DFT results

| compound | space group | system | theory | result |
|---|---|---|---|---|
| trigonal CdPb2I6 | P-31m | at 1.5 GPa | r2SCAN+rVV10 | theoretical E_g (direct) 2.769 eV |
| monoclinic W3Ta2Ti | P2/m | - | MACE-MPA-0 (machine-learned potential) | polycrystalline shear modulus in the Voigt-Reuss-Hill approximation 80.56 GPa; VRH Young's modulus 218.8 GPa; ν_H 0.358; longitudinal acoustic velocity (polycrystalline average) 4.780 km s⁻¹; shear sound speed (polycrystalline) 2.250 km s⁻¹; Debye temperature from elastic constants 294.9 K |
| orthorhombic MoLaN3 | Pmc21 | - | DFT-PBEsol | cell volume per atom 13 Å3/atom |
| trigonal Al3InP2As2 | P3m1 | - | PBE0 | theoretical E_gap 2.9 eV |